Calculated properties

r2SCAN+rVV10 predicts that Rh₅Co [#164] has a theoretical bandgap energy of 0.0 eV.
r2SCAN+rVV10 predicts that FeCo₇ [#225] has a density of electronic states g(E) within roughly 0.4 eV on either side of the Fermi level of 0.657 states/eV per atom, a spin polarization near the Fermi level of -63.08 % and a highest spin moment of any atom of 2.905 Bohr magnetons.